First-principles data

compound & symmetry & system & method & remark & result \\
\hline
SrPtAl6 & P4/mmm & neutral H interstitial, 32-atom cell, from the pure elements & rVV10 & doubtful: it includes the strain energy of another functional's geometry & formation energy 0.6 eV \\
(101)-oriented tetragonal Ru$_2$IrSi$_3$ surface & P4/mmm & 11.2 Å slab & hybrid DFT (HSE06) & - & work function 4.7 eV \\
Ag3AsSe4 & Pmn21 & (100) surface, 4.0 Å film & hybrid DFT (HSE06) & - & electron affinity 4.5 eV \\
tetragonal MoGeSi & P4/mmm & W at the Mo position (next to 8 Ge and 2 Si), 1-in-8 replacement & DFT (r2SCAN) & - & lattice constant a 3.264 Å; lattice constant c 8.006 Å; mean distance from the doped site to its 10 nearest neighbours 2.679 Å; change in volume per atom 0.048 % \\
In6PAs2Sb3 & P1 & Ga substituting for In (site 5 of 6), 1 in 12 & SOGGA & - & substitution energy -0.2 eV \\
MnCrIr6 & P-6m2 & - & r²SCAN+rVV10 & - & density of states within about 0.4 eV of the Fermi level 0.826 states/eV per atom; spin polarisation near the Fermi level 42.10 %; largest spin moment on one atom 3.215 μB; energy of mixing from CrIr3 and MnIr3 in the P63/mmc structure -3.842 meV/atom \\
tetragonal Mg$_2$AgGaSe$_4$ & I-42m & Cd at the Ag position, 1-in-8 replacement & hybrid DFT (HSE06) & - & calculated widest gap near the Fermi level 2.284 eV; calculated gap between filled and empty levels 0.000 eV \\
Ta4OsRu3 & C2 & - & DFT-PBEsol & - & formation energy -0.2 eV/atom \\
(001)-oriented tetragonal Hf$_4$TaN$_4$ surface & I4/m & 4.5 Å slab & PET-OMat-S (machine-learned potential) & - & surface energy 1.4 J/m2 \\
La2NiAgZn & P21/m & - & WC & doubtful: it includes the strain energy of another functional's geometry & formation energy -0.3 eV/atom \\
Heusler YAu2In & Fm-3m & (110) surface, 9.7 Å film & hybrid DFT (HSE06) & - & work function 3.9 eV \\
monoclinic Nb$_2$WSe$_4$S$_2$ & Cm & - & PET-MAD-S 1.6 (machine-learned potential) & doubtful: it includes the strain energy of another functional's geometry & energy of mixing from Nb2WSe6 and Nb2WS6 in the C2/m structure -2.148 meV/atom \\
CaIr2SiGe & P4/nmm & (100) surface, 4.1 Å film & DFT (LDA) & doubtful: it includes the strain energy of another functional's geometry & surface energy 1.6 J/m2 \\
orthorhombic LiSrP & Pnma & - & WC & - & volume 21 Å³/atom \\
(100)-oriented tetragonal SrMoNiP$_2$ surface & I-4m2 & 7.8 Å slab & BLYP & doubtful: it includes the strain energy of another functional's geometry & surface energy 1.0 J/m2 \\
SrLiSn & P-6m2 & - & vdW-DF3-opt2 & - & density of states within about 0.4 eV of the Fermi level 0.307 states/eV per atom \\
(100)-oriented tetragonal BaCo$_2$Si$_2$ surface & I4/mmm & 7.8 Å slab & hybrid DFT (HSE06) & - & calculated band gap 0.0 eV \\
orthorhombic TiCu$_3$AgAl & Amm2 & - & LAK & doubtful: it includes the strain energy of another functional's geometry & formation energy 0.0 eV/atom \\
hexagonal LaRh$_6$Si$_4$ & P-6m2 & As at the Si position (8-fold site), 1-in-12 replacement & PET-OMAD-S (machine-learned potential) & - & substitution energy 0.7 eV \\
MgHgO2 & R-3m & Ca substituting for Mg, 1 in 13 & r²SCAN+rVV10 & - & substitution energy -0.5 eV \\
monoclinic V$_5$S$_8$ & C2/m & Br at the S position (site 2 of 3), 1-in-16 replacement & r²SCAN+D3(BJ)-ATM & - & net spin moment of the cell 19 μB; largest spin moment on one atom 1.954 μB \\
Au3Cu & Pm-3m & Ga substituting for Cu, 12.5% Ga & OFR2 & - & density of states within about 0.4 eV of the Fermi level 0.310 states/eV per atom \\
cubic NbRhCuIn & F-43m & - & DFT (r2SCAN) & - & volume 16 Å³/atom \\
trigonal Ni$_2$CoIn$_2$ & P-3m1 & - & DFT-PBEsol & - & net magnetic moment 0.5 μB/atom \\